Calculated properties

## Au3Zn (space group No. 139)
PBEsol results
remark: doubtful: the cell is unstable against strain in DFT
elastic stiffness constant C11: 154.1 GPa
elastic stiffness constant C12: 180.8 GPa
elastic stiffness constant C13: 145.7 GPa
elastic stiffness constant C33: 178.9 GPa
elastic stiffness constant C44: 25.84 GPa

## InAl2P2As (space group No. 156), +4.5% biaxial strain in the (10-10) plane, other dimensions held
r2SCAN results
mean NN distance: 2.494 angstrom
minimum first-shell coordination distance d_min of As: 2.533 angstrom
first-shell As bond distance (max.): 2.621 angstrom

## Sc2Au3Zn (space group P-3m1)
r2SCAN+SOC results
ΔHf: -0.75 eV/atom

## ordered KCaI2.5Br0.5 (space group No. 1)
PBEsol results
aggregate shear-wave velocity VS: 1.121 km s⁻¹
Debye characteristic temperature from elastic data: 108.0 K

## BiSc3In2N6 (space group P3m1)
evGW0@PBEsol results
calculated Eg^dir: 2.357 eV

## RhAg4 (space group No. 87), +2.4% uniaxial strain along [001]
PBEsol results
DOS near EF (about ±0.2 eV): 0.483 states/eV per atom
strain energy: 2.324 meV/atom
σ (uniaxial, tension positive): 2.045 GPa

## Cs2Li2SnO4 (space group C2/m)
PBEsol results
compression modulus: 66 GPa

## HfTiTaN3 (space group No. 107)
HSE06 results
calculated Eg: 0.00 eV